First-principles data

Formula  Symmetry  Functional  Remark  Result
Ag₂CdGeTe₄  I4̄  r2SCAN with spin–orbit coupling  The undoped crystal's own electrons and holes change the coefficient by 10 μV/K or more up to 10¹⁸ per cm³ at 300 K, up to 10¹⁹ at 600 K and up to 10²⁰ at 900 K, and the second set's often at heavier doping and lower temperature too. Those values, of which some even have their sign reversed, hang on the gap, and on giving electrons and holes the same relaxation time. r2SCAN usually makes a gap too narrow. HSE06 gives these bands a gap of 0.61 eV  thermopower of the undoped material at 300 K assuming DOS-proportional scattering -294 μV/K; thermopower of the undoped material at 600 K assuming DOS-proportional scattering -156 μV/K; thermopower of the undoped material at 900 K assuming DOS-proportional scattering -111 μV/K
SrAg₂SiSe₂S₂  C2  HSE06 with spin–orbit coupling  -  thermopower of the undoped material at 900 K assuming DOS-proportional scattering -397 μV/K
Y4N2SeS2  C2/m  r2SCAN with spin–orbit coupling  -  thermopower of the undoped material at 900 K assuming DOS-proportional scattering 306 μV/K
disodium diselenide  P6₃/mmc  r2SCAN with spin–orbit coupling  The undoped crystal's own electrons and holes change the coefficient by 10 μV/K or more up to 10¹⁸ per cm³ at 600 K and up to 10¹⁹ at 900 K, and the second set's often at heavier doping and lower temperature too. Those values, of which some even have their sign reversed, hang on the gap, and on giving electrons and holes the same relaxation time. r2SCAN usually makes a gap too narrow. HSE06 gives these bands a gap of 1.27 eV  thermopower of the undoped material at 600 K assuming DOS-proportional scattering -595 μV/K; thermopower of the undoped material at 900 K assuming DOS-proportional scattering -412 μV/K
YSbSe3  P21/m  r2SCAN with spin–orbit coupling  The undoped crystal's own electrons and holes change the coefficient by 10 μV/K or more up to 10¹⁸ per cm³ at 900 K, and the second set's often at heavier doping and lower temperature too. Those values hang on the gap, and on giving electrons and holes the same relaxation time. r2SCAN usually makes a gap too narrow. HSE06 gives these bands a gap of 1.27 eV  thermopower of the undoped material at 600 K assuming DOS-proportional scattering -166 μV/K; thermopower of the undoped material at 900 K assuming DOS-proportional scattering -214 μV/K
SrIn  Fdd2  r2SCAN with spin–orbit coupling  The undoped crystal's own electrons and holes change the coefficient by 10 μV/K or more up to 10²⁰ per cm³ at 300 K, up to 10²¹ at 600 K and up to 10²¹ at 900 K, and the second set's often at heavier doping and lower temperature too. Those values, of which some even have their sign reversed, hang on the overlap, and on giving electrons and holes the same relaxation time. r2SCAN can close a real gap. HSE06 gives these bands no gap  thermopower of the undoped material at 300 K assuming DOS-proportional scattering -30 μV/K; thermopower of the undoped material at 600 K assuming DOS-proportional scattering -52 μV/K; thermopower of the undoped material at 900 K assuming DOS-proportional scattering -59 μV/K
HgZnTe₂  Pmn2₁  r2SCAN with spin–orbit coupling  The undoped crystal's own electrons and holes change the coefficient by 10 μV/K or more up to 10¹⁸ per cm³ at 600 K and up to 10¹⁹ at 900 K, and the second set's often at heavier doping and lower temperature too. Those values, of which some even have their sign reversed, hang on the gap, and on giving electrons and holes the same relaxation time. r2SCAN usually makes a gap too narrow. HSE06 gives these bands a gap of 0.72 eV  thermopower of the undoped material at 300 K assuming DOS-proportional scattering -553 μV/K; thermopower of the undoped material at 600 K assuming DOS-proportional scattering -276 μV/K; thermopower of the undoped material at 900 K assuming DOS-proportional scattering -184 μV/K
calcium triphosphide  P1̄  HSE06 with spin–orbit coupling  -  thermopower of the undoped material at 300 K assuming DOS-proportional scattering -496 μV/K; thermopower of the undoped material at 600 K assuming DOS-proportional scattering -286 μV/K; thermopower of the undoped material at 900 K assuming DOS-proportional scattering -213 μV/K
SrTa₂N₄  Cmcm  HSE06 with spin–orbit coupling  -  thermopower of the undoped material at 600 K assuming DOS-proportional scattering -953 μV/K; thermopower of the undoped material at 900 K assuming DOS-proportional scattering -655 μV/K
ThB6  Pm-3m  r2SCAN with spin–orbit coupling  The undoped crystal's own electrons and holes change the coefficient by 10 μV/K or more up to 10²¹ per cm³ at 300 K, up to 10²¹ at 600 K and up to 10²¹ at 900 K, and the second set's often at heavier doping and lower temperature too. Those values, of which some even have their sign reversed, hang on the overlap, and on giving electrons and holes the same relaxation time. r2SCAN can close a real gap  thermopower of the undoped material at 300 K assuming DOS-proportional scattering 6 μV/K; thermopower of the undoped material at 600 K assuming DOS-proportional scattering 11 μV/K; thermopower of the undoped material at 900 K assuming DOS-proportional scattering 17 μV/K
AgZnInSe3  Cm  r2SCAN with spin–orbit coupling  The undoped crystal's own electrons and holes change the coefficient by 10 μV/K or more up to 10¹⁹ per cm³ at 600 K and up to 10¹⁹ at 900 K, and the second set's often at heavier doping and lower temperature too. Those values, of which some even have their sign reversed, hang on the gap, and on giving electrons and holes the same relaxation time. r2SCAN usually makes a gap too narrow. HSE06 gives these bands a gap of 0.93 eV  thermopower of the undoped material at 300 K assuming DOS-proportional scattering -614 μV/K; thermopower of the undoped material at 600 K assuming DOS-proportional scattering -290 μV/K; thermopower of the undoped material at 900 K assuming DOS-proportional scattering -190 μV/K
CuCl  Pa-3  r2SCAN with spin–orbit coupling  The undoped crystal's own electrons and holes change the coefficient by 10 μV/K or more up to 10¹⁸ per cm³ at 600 K and up to 10¹⁹ at 900 K, and the second set's often at heavier doping and lower temperature too. Those values, of which some even have their sign reversed, hang on the gap, and on giving electrons and holes the same relaxation time. r2SCAN usually makes a gap too narrow. HSE06 gives these bands a gap of 2.13 eV  thermopower of the undoped material at 600 K assuming DOS-proportional scattering -641 μV/K; thermopower of the undoped material at 900 K assuming DOS-proportional scattering -409 μV/K